Calculated properties

Mg2LaCu2 (I4/mmm) was studied in r2SCAN, where its ρ_calc equals 4.958 g cm⁻³, its avg. NN distance rNN equals 2.735 Å, its unit-cell parameter a equals 4.148 Å, its c lattice constant equals 12.25 Å and its Cu-site bond length averaged over the 5 nearest neighbours equals 2.704 Å.
Within rVV10, Mo4S2Se5Te (P3m1) is found to have a compression modulus of 47 GPa.
LaMnSi (P4/nmm) was studied in PBEsol, where its E_f equals -0.51 eV/atom.
Within LDA, Ba2IrZnO6 (Fm-3m) (remark: not the ground state) is found to have a density of states N(E) averaged over approximately EF ± 0.2 eV of 0.670 states/eV per atom, an electron spin polarization in an energy window around EF of 17.26 % and a highest spin magnetic moment among all atomic sites of 0.898 μB.
Zr3MoCu2 (P4/mmm) was studied in PET-OMat-S (machine-learned potential), where its compression modulus equals 118 GPa.
TaCr7 (I4/mmm) was studied in PBEsol, where its compression modulus equals 265 GPa.
TaNb5N6 (R32) was studied in OFR2, where its E_f equals -1.42 eV/atom.
Within PBEsol, NaRhF6 (R-3) (-1.6% isotropic strain within the (0001) plane) (remark: without LO-TO splitting) is found to have a top zone-centre optical mode of 642 cm-1.
CaNiLiGa (R3m) was studied in rSCAN, where its density of states N(E) averaged over approximately EF ± 0.2 eV equals 0.593 states/eV per atom.
Within HSE06, Sr2Ag2CoO2S2 (I4/mmm) is found to have a net magnetic moment μ of 0.32 μ_B/atom.
Within rVV10, Si3GeS4 (Cm) is found to have a GH of 20.83 GPa, a Hill-averaged Young's modulus of 51.29 GPa, a maximum phonon frequency at Γ (simulation cell) of 550.2 cm-1, an energy of mixing ΔE_mix (reference states: SiS and GeS, both in space group Cmc21) of 5.123 meV atom⁻¹ and a νH of 0.231.
Rb2Li4PSb (Pmm2) was studied in r2SCAN, where its lowest q = 0 optical phonon frequency ν_opt (minus sign if imaginary) equals 38.63 cm-1.
Within SevenNet-l3i5 (machine-learned potential), YSn (Cmcm) (remark: without LO-TO splitting) is found to have a top zone-centre optical mode of 154 cm-1.
ordered Si0.3Ge0.7 (R3m) (ε_biax = +2% in the (0001) plane, all other strains zero) was studied in PBEsol, where its lowest q = 0 optical phonon frequency ν_opt (minus sign if imaginary) equals 47.91 cm-1.
Within r2SCAN, K2LiP (R3m) is found to have an E_f of -0.43 eV/atom.
GaPS2Se2 (C2) was studied in PET-OMat-S+D3(BJ) (machine-learned potential), where its E_f equals -0.39 eV/atom.
V3Cu (Cmmm) (at 5 GPa) was studied in HSE06, where its V/N equals 12.4 A^3/atom.
Within r²SCAN+D3(BJ), K2SnH6 (P-3m1) is found to have a lowest q = 0 optical phonon frequency ν_opt (minus sign if imaginary) of 106.9 cm-1, a mean high-frequency relative permittivity of 3.410 and a mean long-wavelength refractive index of 1.847.
Within PBEsol, Hf3Si2 (P4/mbm) (-2% biaxial strain in the (110) plane) (remark: without LO-TO splitting) is found to have a top zone-centre optical mode of 452 cm-1.
Within r2SCAN, Ti4Ta4CrMo (P-1) is found to have a unit-cell parameter a of 5.366 Å, a lattice parameter b of 5.370 Å, a c lattice constant of 6.331 Å, a ρ_calc of 10.59 g cm⁻³, an avg. NN distance rNN of 2.654 Å and a shortest Ti–X distance (X in the first shell) of 2.649 Å.
La2Ge2Se (R-3m) was studied in HSE06, where its lowest q = 0 optical phonon frequency ν_opt (minus sign if imaginary) equals 88.08 cm-1.
Within rVV10, H2Ba2SOI2 (Cm) is found to have a lowest q = 0 optical phonon frequency ν_opt (minus sign if imaginary) of 49.26 cm-1.
Within MACE-MPA-0 (machine-learned potential), MnGa4 (Im-3m) (+1% biaxial strain in the (111) plane) is found to have a maximum phonon frequency at Γ (simulation cell) of 256.9 cm-1, an E_strain of 1.849 meV atom⁻¹ and a direction-averaged in-plane stress σip (positive for tension) of 1.637 GPa.
Within PBEsol, In6AlP5As2 (R3m) is found to have a theoretical energy band gap of 0.38 eV.